First-principles data

With rVV10, we obtain for an atomically thin sheet of Hf3Zr2Se10 (C2/m, No. 12) (1L) a calculated direct gap E_g,dir of 0.551 eV. With HSE, we obtain for L12 MnNi3(3 1 1) surface (Pm-3m, No. 221) (thickness t = 6.3 Å) a calculated band-gap energy of 0.00 eV. Measurements on bulk MnNi3 (ordered fcc, Pm-3m) find a band gap of 0 eV (metallic, no gap). Calculations on ZrNbN (P4/nmm) with HSE yield a density of states within about 0.2 eV of the Fermi energy of 0.368 states/eV per atom. With r2SCAN+SOC, we obtain for Zr4Pd3PtIn8 (I4/mmm, No. 139) (remark: doubtful: it includes the strain energy of another functional's geometry) an enthalpy of formation of -0.52 eV atom⁻¹. With DFT-LDA, we obtain for the (010) surface of CsRb4F5 (C2/m) (8.0 Å film) a valence band maximum below the vacuum level of 5.09 eV. With mBEEF, we obtain for HfTiAg10 (I4/mmm, No. 139) a density of states within about 0.4 eV of the Fermi energy of 0.553 states/eV per atom and an energy relative to the composition-weighted average of HfAg5 and TiAg5 in their P4/mmm forms of -1.493 meV atom⁻¹. With HSE, we obtain for Cd2ZnS3 (Cc, No. 9) a V/N of 23.5 Å3/atom. Calculations on TiVN (Cmmm, No. 65) with mBEEF (remark: doubtful: it includes the strain energy of another functional's geometry) yield an energy relative to the composition-weighted average of Ti2N and V2N in their P42/mnm forms of -0.763 meV atom⁻¹. With HSE12s, we obtain for the (110) surface of GdCrO4 (I41/amd) (7.6 Å film) a calculated band-gap energy of 0.00 eV. With HSE, we obtain for Ti3CN2(1 0 0) surface (P4/nmm, No. 129) (thickness t = 7.5 Å) a workfunction of 3.20 eV. Calculations on K4I3Cl (Pm-3m, No. 221) with PET-OMAD-S (machine-learned potential) yield an isotropic aggregate V_S of 1.476 km/s and an elastic-constant Debye temperature T_D of 143.1 K. With HSE, we obtain for Co8Mn3AlGa4 (Pm-3m, No. 221) (remark: doubtful: it includes the strain energy of another functional's geometry) an energy relative to the composition-weighted average of Co2MnGa and Co2AlGa in their Fm-3m forms of -14.64 meV atom⁻¹. With HSE, we obtain for a slab model of the (10-10) surface of MgSc2SnO6 (thickness: approx. 9 Å, indexing: ordered cell) a calculated band-gap energy of 2.55 eV. With GGA-PBEsol, we obtain for Hf2Zr4Sn2Ge (Amm2, No. 38) a V/N of 21.1 Å3/atom. Calculations on As substituting for S (3-fold site) in HfSnS2Se2 (C2) (1 in 8) with HSE (remark: doubtful: it includes the strain energy of another functional's geometry) yield a substitution energy of 1.74 eV. With r2SCAN+rVV10, we obtain for Ni2In3Sb (Fmm2, No. 42) a density of states within about 0.4 eV of the Fermi energy of 0.455 states/eV per atom. With v2-sregTM, we obtain for the (11-20) surface of TiMoAlC (P63mc) (7.5 Å film) a density of states within about 0.2 eV of the Fermi energy of 0.584 states/eV per atom. Calculations on BaV2CoO8(10-10) surface (P-3, No. 147) (thickness t = 4.5 Å) with r²SCAN yield an electron affinity of 6.60 eV. With r²SCAN, we obtain for the (11-20) surface of NbTi2SiC4 (P3m1) (6.5 Å film) a γ_surf of 1.99 J/m^2. With HSE, we obtain for CdAl4SbAs2PSe (Pm, No. 6) a mean separation ⟨d⟩ between arsenic and its 4 closest neighbors of 2.484 Å and a mean separation ⟨d⟩ between phosphorus and its 4 closest neighbors of 2.418 Å. With r²SCAN, we obtain for a neutral Si vacancy (V_Si) (site 2 of 6) in SnSi3 (P1, No. 1) (32-atom simulation cell) an average outward movement of the atoms coordinating the defect site of -0.280 Å and a largest displacement of a host atom of 0.426 Å. With GGA-PBEsol, we obtain for As substituting for O (As_O) (5-fold site) in LaFeO3 (lanthanum ferrite) (Pnma, No. 62) (1 out of 24) a density of states within about 0.4 eV of the Fermi energy of 0.515 states/eV per atom, a spin polarization near the Fermi level of -62.96 %, a net spin magnetization integrated over the cell of 24.24 μ_B and a largest on-site spin moment of 3.056 μ_B. With vdW-DF-cx, we obtain for a slab model of the (100) surface of Mn3Ga2Al2 (around 8 Å in thickness, indices relative to the ordered structure's axes, outermost Al exchanged for Tl) a workfunction of 4.38 eV. Calculations on Co substituting for Ni (Co_Ni) in Zr3IrNi2Zn3 (P-62m, No. 189) (1 out of 6) with vdW-DF3-opt1 yield a density of states within about 0.4 eV of the Fermi energy of 0.736 states/eV per atom. Calculations on Zr2MoB6(10-10) surface (P6/mmm, No. 191) (thickness t = 4.6 Å) with GGA-PBEsol yield a density of states within about 0.2 eV of the Fermi energy of 0.493 states/eV per atom. With HSE, we obtain for a slab model of the (001) surface of Nb2Cu (ca. 9 Å thick) a density of states within about 0.2 eV of the Fermi energy of 0.762 states/eV per atom. With MACE-MPA-0 (machine-learned potential), we obtain for Ca2Zn4AlSn3 (C222, No. 21) an incompressibility of 47 GPa. Calculations on a neutral H vacancy (V_H) in H4MnO2Br2 (C2/m, No. 12) (36-atom cell, μ_i = μ_i(pure element)) with r²SCAN (remark: not the ground state; doubtful: it includes the strain energy of another functional's geometry) yield a ΔE_f of 1.60 eV. With BEEF-vdW, we obtain for H substituting for N (H_N) (next to 2 Mg and 4 Zr) in MgZr4N5 (I4/m, No. 87) (1 out of 15) a substitution energy of 3.26 eV. With SG4, we obtain for neutral Rh on the Y site (Rh_Y) in YRh2Sn (P4/mmm, No. 123) (32-atom cell, μ_i = μ_i(pure element)) (remark: doubtful: it includes the strain energy of another functional's geometry) a ΔE_f of 2.86 eV. Calculations on a neutral Gd vacancy (6-fold site) in GdCo3Ga2 (P6/mmm) (36-atom cell, from the pure elements) with MACE-MPA-0 (machine-learned potential) yield a ΔE_f of 3.47 eV. With HSE, we obtain for neutral U on the Mn site (U_Mn) in Ba2UMnO6 (Fm-3m, No. 225) (40-atom simulation cell) a calculated E_gap (HOMO-LUMO) of 1.071 eV, a net spin magnetization integrated over the cell of 19 μ_B and a largest on-site spin moment of 4.492 μ_B.